First-principles data

Mo2Tc (space group P42/mmc, No. 131) | r²SCAN | relative spread of the superconducting gap Δk across the Fermi surface in r2SCAN: 24 % | clean-limit coherence length (r2SCAN): 12 nm | clean-limit London penetration depth (r2SCAN): 66 nm | λ⟨ω²⟩ (r2SCAN): 447 meV² | r2SCAN logarithmically averaged phonon energy ħω_log: 17.4 meV